CdZn2Te3 (Imm2, no. 44) | PET-OMat-S (machine-learned potential) | bulk modulus 39 GPa
TiIrGa5 (P4/mmm, no. 123) | PET-OMat-S (machine-learned potential) | bulk modulus 104 GPa